First-principles data

According to rev-vdW-DF2//r2SCAN+rVV10, the etch step (*Si)SiBr3 + HBr(g) → *SiH + SiBr4(g) (HBr breaking the last Si-Si back bond; once the site has reacted with 2 HBr) on H/Si(100)-(2×1) with H-Si-Si-H dimers (lateral cell size: 1.18 nm²) (remark: not checked against measurements) has an adsorption energy ΔE_ads of the unreacted species (more negative = more strongly bound) of -0.22 eV. According to RPBE//r2SCAN+rVV10, the etch step (*O)3SiF + HCl(g) → (*O)2SiClF + *OH (HCl breaking the Si-O back bond) on a-SiO₂ slab carrying 1.4 free OH per nm² of surface (site: Si, initial bonds: F 1.58 Å, O 1.63 Å, O 1.63 Å, O 1.65 Å, bond broken: 1.65 Å, cell area: 1.45 nm²) (remark: not checked against measurements; one patch of a glass that a learned potential made; one site of one small amorphous model; the surface is metastable, as it has a lower form) has an adsorption energy ΔE_ads of the unreacted species (more negative = more strongly bound) of 0.16 eV.